Computed values

Crystal; Space group; Case; Method; Remark; Result
reaction H2* + Cl* → HCl* + H* on Al-terminated Al3Ti(110) precovered with 11.4 Cl per nm²; -; simulation cell of 1.4 nm² in the surface plane; optB88-vdW//rev-vdW-DF2; "the same calculation in rev-vdW-DF2 missed its lab check on clean surfaces' barriers; the surface itself rearranges; an adsorbed state may be short-lived; the layer rearranges into a lower form than its reference; the layer has a lower arrangement that the search missed; the barrier may be far too high, as the path may not begin at the reactant's lowest pose; the layer rearranges into a higher form than its reference, and a lower one may exist; may include a further rebuilding of the surface; a lower path, on which other bonds change too, may exist; a lower path may have been missed"; reaction barrier referenced to the separately adsorbed reactants 2.90 eV
solid Cu3(C9H24N3Si2)2(hmds) (C9H24N3Si2 has SMILES CN(C)C(=N[Si](C)(C)C)[N-][Si](C)(C)C); -; molecular crystal, SG C2/c, 2 f.u./primitive cell; rev-vdW-DF2; "this method missed its lab check on differences between like compounds; probably too high, as the crystal has no thermal expansion or disorder"; entropy of sublimation at 298 K and 1 bar 272 J/(mol K)
w-aluminum nitride; -; chromium-on-aluminum substitution (Cr_Al), charge -1, spin 2, about C3v symmetry, nucleus: N with 3 Al at 1.83 to 1.85 Å and 1 Cr at 2.07 Å, 2.07 Å from the atom with the most spin, mean of 3 alike; r2SCAN on HSE06 geometries; -; "C_Q(¹⁴N) 0.43 MHz; ∫(ρ↑ − ρ↓) dV over the atom's Voronoi cell 0.063 electrons"
bare β-Si3N4(0001); -; "C atom (in C12H9Co2O6; bonded to 2 C and 2 Co) of reacted dicobalt hexacarbonyl tert-butylacetylene (split into C12H9Co2O6 (on N and Si) and H (on N)), coverage 0.67 per nm²"; r2SCAN on r2SCAN+rVV10 geometries; "the surface is metastable, as it has a lower form; other products may be lower"; "ground-state Bader charge of C -0.30 e; Bader charge on C in the core-hole state, including the charge of the hole -1.18 e; number of electrons gained by the adsorbate on core-hole formation from Bader analysis, which overestimates the charge transfer 0.26"
breaking of the Sc-O bond in a cluster model of Sc₂O₃, ScCl₂(H₂O)-OSc(OH)₂(H₂O), on reaction with F⁻ in the aqueous phase; -; 1 M etchant, 3 extra explicit solvent waters, competing path to the lowest found, bond from metal to incoming group forms first; PBE0-D3(BJ)/SMD//B3LYP-D4; "this method missed its lab check; the metal has fewer neighbors than in many solids, so may react far more easily than its film; the metal may hold too few waters; ωB97M-V's barriers on metals are below measured ones; forms with a further bridge, which can be much lower, were left out"; overall free-energy barrier ΔG‡ (25 °C, largest climb from the reactants or any earlier minimum) 48.3 kJ/mol
cubic zinc-blende ZnO with 16.7% of the cations substituted by Li and 16.7% by Sc; -; no applied stress, one SQS realization with cell contents Zn₃₂Li₈Sc₈O₄₈; PBEsol; not checked against measurements; energy relative to the wurtzite phase 15.3 meV per formula unit
an O vacancy holding one H in amorphous In-Hf oxide (In:Hf = 5:1); -; Fermi level at the conduction band minimum, against ½O2 and ½H2; DD-PBE0; "a learned potential made the glass; not checked against measurements; some of its traps are shallow in r2SCAN, and may ionise in a larger cell"; formation energy standard deviation among defect sites, charge -1 0.72 eV
amorphous In-Ga-Zn-O (In:Ga:Zn = 1:1:4); -; "In atom (neighbours O at 2.15, 2.19, 2.19, 2.24 and 2.38 Å; H at 1.85 Å; nearest metal Ga at 3.10 Å; 1.85 Å from the defect) at an O vacancy holding one H (charge -1; as H on metal; the missing O was bonded to 1 In and 2 Zn; nearest metals Zn at 1.6 Å, Zn at 1.8 Å, In at 1.8 Å, Zn at 2.8 Å and In at 2.9 Å)"; LAK on r2SCAN geometries; "such values missed their lab check, which had only other elements; a learned potential made the glass; metals trap two of the electrons, and in HSE06 such forms are almost never as stable as charge +1; the sign means little, as η is near 1"; "QCC C_Q for In-115 248 MHz; electric field gradient asymmetry parameter 0.96"
polar orthorhombic (Pca21) HfO2 with La on 6.25% of the cation sites and H on 3.12% of the anion sites; -; stress-free, one quasi-random Hf30La2O62H2 cell, uniform polarization reversal with oxygen crossing the cation planes, through Pbcm; PBEsol; not checked against measurements; "activation barrier for ferroelectric switching 156.3 meV per formula unit; energy of the switched state referenced to the as-built state, dopants staying on the same sites -0.1 meV per formula unit; spontaneous polarization P_s (half the switched charge along c) 66.6 μC/cm2"
polar orthorhombic (Pca21) ZrO2 with Al on 6.25% of the cation sites and H on 3.12% of the anion sites; -; stress-free, one quasi-random Zr30Al2O62H2 cell, uniform polarization reversal with the polar and spacer layers swapping roles; r2SCAN+rVV10; "this method missed its lab check; real films switch at far lower fields"; "ideal coercive field from the steepest point of the switching energy profile, forward 8.3 MV/cm; intrinsic coercive field from max. dE/dP along the path, backward switching 3.4 MV/cm"
Ir in place of one Ni atom in the top plane of the ferromagnetic Ni(111) surface; -; -; rev-vdW-DF2; this method missed its lab check on pure metals; "Ir_Ni defect formation energy (μ_Ir from solid Ir, μ_Ni from ferromagnetic bulk Ni) 0.10 eV; seg. energy (ref. like site at depth 4.0 Å, negative favors this site) -0.05 eV"
Al3Sc; Pm-3m; L12 structure, under a constant hydrostatic tension of 2 GPa, in tension along [111], other stresses relaxed, stress and strain counted from the hydrostatic state; r2SCAN; -; "volume strain ε_V in tension at ε = 15% 12.1 %; volume strain ε_V in tension at ε = 17.5% 14.2 %; volume strain ε_V in tension at ε = 20% 16.4 %; volume strain ε_V in tension at ε = 22.5% 18.6 %"
a-In-Ga-O (cation ratio In:Ga = 1:2); -; "H atom (of a hydroxyl; nearest O at 0.991 and 1.56 Å; its O has Ga at 1.92 Å (which has 4 O), Ga at 2.13 Å (5 O), In at 2.42 Å (6 O)) at interstitial H (charge -1; as a hydroxyl; nearest metals Ga at 2.4 Å, Ga at 2.5 Å, Ga at 2.6 Å, Ga at 2.6 Å and In at 2.8 Å)"; HSE06 on r2SCAN geometries; "such values missed their lab check, which had only other elements; a learned potential made the glass; metals trap two of the electrons, and in HSE06 such forms are almost never as stable as charge +1; includes a lasting rearrangement of the glass"; "²H QCC (C_Q) 0.204 MHz; electric field gradient asymmetry parameter 0.09"
the aqueous oxidation of the Si-Si bond of SiF3-SiH2OH (a cluster model of silicon) by H2O2; -; 3 further explicit waters, etchant at 1 mol/L, multistep oxidation; PBE0-D3(BJ)/SMD//B3LYP-D4; this method missed its lab check; "complexation free energy at 25 °C (reactant complex minus separated reactants) 23.5 kJ/mol; Gibbs free energy change at 25 °C from the separated reactants to transition state 1 (Si-O bond-forming step) 30.4 kJ/mol; ΔG(INT1, adduct) at 25 °C relative to separated reactants 26.9 kJ/mol; Gibbs free energy of the second intermediate (adduct) relative to the separated reactants at 25 °C 20.9 kJ/mol; Gibbs energy of the third transition state relative to the separated reactants (2 Si-O bonds form, Si-Si breaks, O-O breaks and H transfer, 25 °C) 33.3 kJ/mol; G_rel of the product complex (25 °C, reference: infinitely separated reactants) -542.7 kJ/mol"
the aqueous cleavage of the B-O bond of B(OH)2-OSi(OH)3 (a cluster model of borosilicate glass) by water; -; 1 further explicit water, in pure water, associative path; r2SCAN-D4/SMD//B3LYP-D4; "this method missed its lab check; the change with temperature is unreliable"; "log10(k_Eyring/s⁻¹) per bond at 80 °C in pure water 1.1; log10(k_Eyring/s⁻¹) per bond at 160 °C in pure water 1.8"
orthorhombic disilicon dinitride oxide (Si₂N₂O); Cmc2₁, #36; germanium-on-silicon substitution (Ge_Si), overall spin moment 0 μB when the defect charge is 0, 1 μB when it is -1; HSE06; "one charge is never the lowest (negative U); such values missed their lab check"; "structural relaxation energy of the q = 0 state from the atomic positions of the q = -1 state 2.29 eV; Huang–Rhys S of the final charge state 0 after a vertical transition at the geometry of charge state -1 61; effective vibrational quantum ħΩ at charge 0 along the generalized coordinate Q between charge states 0 and -1 35 meV; effective vibrational quantum ħΩ at charge -1 along the generalized coordinate Q between charge states 0 and -1 37 meV; 0 K emission peak width (FWHM) for capture of a VBM hole by the -1 charge state 0.72 eV"
first transition state in the aqueous cleavage of the Si-O bond of Si(NH2)3-OSiH3 (a cluster model of silicon oxynitride) by H2F3⁻; -; "3 further explicit waters, etchant at 1 mol/L, associative path; at this point: Si-F forms and H transfer"; B3LYP-D4/C-PCM; -; "Si(central)–O(leaving) bond length 1.631 Å; magnitude of the unstable-mode frequency 42 cm-1; bond-forming Si–F distance 2.684 Å; angle between the incoming and leaving groups at the reaction center 173 degrees"
TiC; Fm-3m; Os migration by the vacancy mechanism, on C's site, paired with a vacancy of C; RPBE on r2SCAN geometries; "the same calculation in r2SCAN missed its lab check; an upper bound"; activation energy for diffusion with a frozen-in vacancy concentration 0.98 eV
initially bare cubic TaN(100), then modified (added F: 1.3 per nm²); -; recoil ejection of F from the surface, outermost F atom with 1 F-Ta bond to the surface, recoil along the outward surface normal, 0.77 nm² cell, 0 K; r2SCAN; -; "F–Ta bond length to the surface before the recoil 1.94 Å; pre-recoil Bader charge Q_B of the F that receives the kick -0.70 e; mean partial charge from Bader analysis on the tantalum attached to it before momentum transfer 2.26 e"
amorphous In-Ga-Zn-O (In:Ga:Zn = 5:1:3); -; "O atom (bonded to 3 In and 1 Zn; 3.13 Å from the defect) at an O vacancy with one H 2.5 Å away (charge -1; as H on metal; the missing O was bonded to 2 In, 1 Ga and 1 Zn; the metals nearest to the vacant site are In at 1.8 Å, In at 1.9 Å, In at 2.7 Å, In at 3.3 Å and Ga at 3.6 Å)"; r2SCAN; "not checked against measurements; a learned potential made the glass; it may ionize in a larger cell; metals trap two of the electrons, and in HSE06 such forms are almost never as stable as charge +1; without the cell's charged background, about 0.2 eV higher per unit of positive charge; with the core hole its sign may differ"; "initial-state O 1s core-level shift (CLS) from the mean O binding energy in the defect-free film 0.50 eV; initial-state oxygen 1s core-electron binding energy minus that of the same atom without the defect 0.03 eV"
α-quartz SiO₂(101̄0) slab with vicinal silanols at 7.6 per nm²; -; band of the O-H stretch of hydrogen-bonded OH bonded to Si (3 modes per cell) at the reacting site before the step O-H* + HfCl4 → O-HfCl3* + HCl, lateral cell size 1.3 nm²; PBEsol; -; mean internuclear distance r of the bonds taking part in the stretch 1.002 Å
clean rutile TiO₂(110) slab; -; ordered monolayer of the amine C4H11N (R-NH2 → RNH2*, R = butyl), 2.61 × 10¹⁴ molecules/cm², 1 per cell; optB88-vdW on rev-vdW-DF2 geometries; "this kind of calculation missed its lab check; sensitive to the slab's thickness; such changes were mostly too negative"; vacuum level shift ΔE_vac on coating, excluding band bending -1.99 eV
oxygen vacancy near the interface of germanium (001) with Al₂O₃; -; 1.4 Å into the amorphous Al2O3 from interface 1, the upper (001) face of Ge against Al2O3, total charge +1, reaction: H in the O vacancy → the vacancy + H on a nearby anion; r2SCAN; "one path at one site in one model; may include a change elsewhere in the stack; only H's modes are counted; not checked against measurements"; "zero-point vibrational energy (ZPVE) correction to the forward barrier height, with H -0.080 eV; ΔE_ZPE‡ (forward, D) -0.056 eV; zero-point shift of the backward barrier, protium -0.186 eV; ZPE correction to the reverse activation energy (D) -0.131 eV; reaction ZPE change, products minus reactants, with ¹H 0.106 eV; ΔE_ZPE (reaction, D) 0.075 eV"
gas-phase oxidative addition CuCp + H2O → CuHCp(OH); -; -; transition-state theory with Eckart tunneling on ωB97M-V//ωB97X-D3(BJ); "this method missed its lab check on rates; may be far slower at low pressure"; "decadic logarithm of the reaction rate constant in cm³ per molecule per second at 100 °C in the high-pressure limit -26.3; decadic logarithm of the reaction rate constant in cm³ per molecule per second at 200 °C in the high-pressure limit -23.3; decadic logarithm of the reaction rate constant in cm³ per molecule per second at 300 °C in the high-pressure limit -21.4; decadic logarithm of the reaction rate constant in cm³ per molecule per second at 400 °C in the high-pressure limit -19.9"